Q: What does PBEsol ΔSCF on HSE06 geometries give for an O atom (bonded to 4 Al at 1.89 to 2.01 Å; 4.7 Å into the amorphous Al2SiO5 from the interface at the N face (000-1) of GaN) in a stack of Al₂SiO₅/GaN(0001) interface (remark: atoms' shifts narrowly missed their lab check; one small model of the interface)?
A: The O 1s core-electron binding energy shift (ΔCEBE), with the a-Al₂SiO₅ interior average set to zero is 1.34 eV, the initial-state O 1s CLS (vs. a-Al₂SiO₅ interior average) is 1.63 eV and the ΔBE(O 1s) from final-state screening (vs. a-Al₂SiO₅ interior average) is -0.29 eV.

Task: estimate the RPA@PBEsol//r2SCAN+rVV10 result for EtOH adsorbed on Ru(0001), with a quarter layer of O in hcp hollows (2×2) (adsorbed as the whole molecule, 0.99 per square nanometre) (remark: not checked against measurements).
Answer: adsorbate binding energy Eb (more negative = stronger binding) -0.97 eV

Q: What does r2SCAN+rVV10 on r2SCAN geometries give for one extra Zn atom in phosphosilicate glass whose P:Si atomic ratio is 1:8 (q = 0, cell-to-cell mean) (remark: not checked against measurements; the glass is a bond-switching model; an electronic state is unsure)?
A: The diffusion barrier for 10 Å of travel starting at the global-minimum site is 1.95 eV.

Q: What does LAK on r2SCAN geometries give for an In atom (neighbours O at 2.10, 2.12, 2.14, 2.20 and 2.23 Å; nearest metal Zn at 3.01 Å; 3.61 Å from the defect) at an O vacancy holding one H (charge 0; as H on metal; the missing O was bonded to 1 In, 1 Ga and 1 Zn; nearest metals Ga at 1.7 Å, Zn at 1.9 Å, Zn at 2.9 Å, In at 3.1 Å and In at 3.6 Å) in a-InGaZnO₄ (low density, 5.24 g/cc) (remark: a learned potential made the glass; it may ionize in a larger cell)?
A: The integrated s spin density within the atom's PAW sphere is 0.007 electrons, the atomic p spin population (PAW sphere) is 0.001 electrons and the atomic d spin population ρd within the PAW radius is 0.000 electrons.